DFT results

compound & symmetry & case & measured & method & remark & result \\
\hline
PtS$_2$Se$_6$Sn$_3$ & P2/m, monoclinic & - & - & optB88-vdW & - & harmonic mean of the directional hole effective masses 0.539 m₀ \\
Ca$_2$O$_6$ScTa & Fm$\bar{3}$m, cubic & - & - & BEEF-vdW & doubtful & harmonic mean of the directional hole effective masses 1.357 m₀ \\
ordered Cd$_{0.4}$Zn$_{0.6}$S$_{0.6}$Se$_{0.4}$ & R3m, rhombohedral & - & - & DFT (r2SCAN) & - & harmonic mean of the directional hole effective masses 0.385 m₀ \\
BiBr$_6$Cs$_2$In & Fm$\bar{3}$m, cubic & - & - & DFT (PBEsol) & - & harmonic mean of the directional hole effective masses 0.035 m₀ \\
Na3CrBr6 & P-31c & - & - & DFT (PBEsol) & - & harmonic mean of the directional hole effective masses 6.266 m₀; isotropic shear modulus μ (Hill approximation) 6.46 GPa; aggregate Young's modulus Y (VRH) 17.22 GPa; C11 26.14 GPa; C12 15.53 GPa; C13 11.59 GPa \\
Mg2Cd5S5Se2 & Cm & - & - & TASK & - & harmonic mean of the directional hole effective masses 0.617 m₀; median of the energy distribution of optical transitions 7.677 eV \\
LiScSeTe & R3m, rhombohedral & - & - & DFT (r2SCAN) & doubtful & harmonic mean of the directional hole effective masses 0.931 m₀ \\
NaScRuH6 & F-43m & on the lattice of NaLaRuH6 & - & DFT (PBEsol) & doubtful & harmonic mean of the directional hole effective masses 8.116 m₀ \\
LiTiRhSn & F-43m & - & - & DFT (PBEsol) & doubtful & harmonic mean of the directional hole effective masses 1.084 m₀ \\
HfPbPd & F$\bar{4}$3m, cubic & - & - & GLLB-SC & doubtful: the gap is so narrow that the bands may be inverted & harmonic mean of the directional hole effective masses 0.400 m₀ \\
BiO$_2$SeY & Cmcm, orthorhombic & +2.4% biaxial strain parallel to (100), zero out-of-plane strain & - & DFT (PBEsol) & - & harmonic mean of the directional hole effective masses 0.575 m₀; E$_{strained}$ − E$_{unstrained}$ 11.52 meV/atom; half-trace of the in-plane stress tensor (compression negative) 4.136 GPa \\
MgCN2 & R-3m & -1% uniaxial strain along [0001] & - & vdW-DF-cx & - & harmonic mean of the directional hole effective masses 1.221 m₀; E$_{strained}$ − E$_{unstrained}$ 1.181 meV/atom; uniaxial stress (tension positive) -3.381 GPa \\
Br$_3$I$_3$K$_2$S & Fmm2, orthorhombic & +2.4% biaxial strain parallel to (001), zero out-of-plane strain & - & r2SCAN+D3(BJ) & doubtful & harmonic mean of the directional hole effective masses 0.894 m₀ \\
Hf$_2$O$_7$V$_2$ & C2/m, monoclinic & - & - & MS0 & - & harmonic mean of the directional hole effective masses 3.494 m₀; highest spin moment of any atom 1.872 Bohr magnetons \\
AlCuSe$_3$Zn & Cm, monoclinic & - & - & DFT (r2SCAN) & doubtful & harmonic mean of the directional hole effective masses 0.887 m₀ \\
F (fluorine) & R$\bar{3}$m, rhombohedral & P = 2 GPa & - & DFT (LDA) & doubtful & harmonic mean of the directional hole effective masses 3.507 m₀ \\
C$_{28}$H$_{22}$O$_2$S$_4$ & P2$_1$/c, monoclinic & - & - & rVV10 & - & harmonic mean of the directional hole effective masses 1.558 m₀ \\
ordered Cd$_{0.25}$Zn$_{0.75}$O & P$\bar{4}$m2, tetragonal & - & - & DFT (PBEsol) & - & harmonic mean of the directional hole effective masses 0.244 m₀ \\
Sc5GaN6 & C2/m & +1% biaxial strain in the (001) plane & - & DFT (PBEsol) & - & harmonic mean of the directional hole effective masses 0.408 m₀; E$_{strained}$ − E$_{unstrained}$ 3.147 meV/atom; half-trace of the in-plane stress tensor (compression negative) 4.713 GPa \\
LiNbO2 & P63/mmc & +3% uniaxial strain along [1-100], other dimensions held & - & mTASK & - & harmonic mean of the directional hole effective masses 0.622 m₀ \\
C$_{12}$H$_{10}$P$_2$Te$_2$ & P1, triclinic & - & - & r2SCAN+D3(BJ) & - & harmonic mean of the directional hole effective masses 0.956 m₀ \\
CuNCO & Cmcm & at 8 GPa & - & r2SCAN+D3(BJ) & - & harmonic mean of the directional hole effective masses 0.832 m₀ \\
AsMgPSi & C2, monoclinic & C2 ordering & - & MGGAC & - & harmonic mean of the directional hole effective masses 0.398 m₀ \\
15R-zinc sulfide & - & -0.75% uniaxial strain parallel to [0001] & unstrained ZnS (phase not stated): hole mass 0.57 m_e (average weighted mass) & vdW-DF-C09 & - & harmonic mean of the directional hole effective masses 0.399 m₀ \\
Br$_5$Pb$_4$Sb & C2/m, monoclinic & - & - & DFT (r2SCAN) & - & harmonic mean of the directional hole effective masses 0.244 m₀ \\
BeMn$_3$Te$_4$ & P$\bar{4}$m2, tetragonal & - & - & DFT (r2SCAN) & - & harmonic mean of the directional hole effective masses 0.766 m₀; highest spin moment of any atom 4.362 Bohr magnetons \\
WSBr$_4$ (tungsten thiotetrabromide) & P$\bar{1}$, triclinic & - & - & r2SCAN+D3(BJ) & doubtful & harmonic mean of the directional hole effective masses 1.923 m₀ \\
C$_3$H$_3$N$_7$S$_3$ & P$\bar{1}$, triclinic & P = 1.5 GPa & - & HISS & doubtful & harmonic mean of the directional hole effective masses 4.748 m₀ \\
SrTl2Se2O8 & R-3m & - & - & DFT (PBEsol) & doubtful & harmonic mean of the directional hole effective masses 2.524 m₀ \\
Al$_7$As$_4$Sb$_3$ & R3, rhombohedral & +2.4% uniaxial strain parallel to [0001] & - & DFT (r2SCAN) & - & harmonic mean of the directional hole effective masses 0.245 m₀; E$_{strained}$ − E$_{unstrained}$ 5.404 meV/atom; uniaxial stress (tension positive) 2.825 GPa \\
Cs2K3AuO2Te & P-4m2 & on the lattice of K3Rb2AuO2Te & - & HISS & doubtful & harmonic mean of the directional hole effective masses 1.546 m₀ \\
Pt$_2$S$_3$Se$_3$Sn & P3m1, trigonal & - & - & r2SCAN+D3(BJ) & - & harmonic mean of the directional hole effective masses 1.205 m₀ \\